[r²SCAN] monoclinic HfO2 in P21/c, interstitial Ru, net spin 2 μB at charge +2 and 1 μB at charge +1 (remark: the spin is unsure; the host also self-traps holes; such energies were too low in their lab check): vertical emission energy for radiative capture of a hole by the defect in charge state +1 = 1.17 eV, vertical absorption energy for exciting a valence band electron to the defect at charge +2 = 2.80 eV